r2SCAN gives Mn5Ir3Pd4 [P4/mmm, tetragonal] an energy of formation of -0.27 eV per atom.

r2SCAN gives La5YGe4 [I-4, tetragonal] an energy of formation of -0.87 eV per atom.

r2SCAN gives Pa2CrSi2 [C2/c, monoclinic] an energy of formation of -0.40 eV per atom.

r²SCAN+rVV10 gives NbPTe3Se [P1] an energy of formation of -0.39 eV per atom.

r2SCAN predicts that Sr2RhSe3F [P2_1/c, monoclinic] has an energy of formation of -2.04 eV per atom.

r2SCAN gives BaSrZrO4 [Pmmn, orthorhombic] an energy of formation of -3.38 eV per atom.

r2SCAN gives BaMnSbSe4 [P2_1/c, monoclinic] an energy of formation of -1.05 eV per atom.

r²SCAN+rVV10 predicts that MgBeSe2 [I-42d, tetragonal] has an energy of formation of -1.16 eV per atom.

r2SCAN predicts that SrZnTi2N4 [P2_13, cubic] has an energy of formation of -1.25 eV per atom.

r2SCAN predicts that Ba10Mo10O29 [P4/m, tetragonal] has an energy of formation of -2.58 eV per atom.

r2SCAN predicts that BaZn4O5 [Cmc2_1, orthorhombic] has an energy of formation of -1.83 eV per atom.

r2SCAN gives K3TmSb2 [Ia-3, cubic] an energy of formation of -0.78 eV per atom.